{"formula": "a-SiO2", "case": "reaction Si-O + H2O → Si-OH + H-O of one molecule with one Si-O bond, site selected for a low-lying product state, Si–O distance 1.65 Å, first shell of 4 O for the attacked Si and 2 Si for the leaving O, Si–O–Si = 157°", "xc": "PBE0-D3(BJ) on r²SCAN+rVV10 geometries", "remark": "barely checked against measurements; a learned potential made the glass; probably about 0.2 eV too low, to judge by coupled cluster on molecules", "reaction barrier measured from the free molecule and the empty glass [eV]": 0.49, "transition-state energy above the molecule's lowest state beside the bond [eV]": 0.49}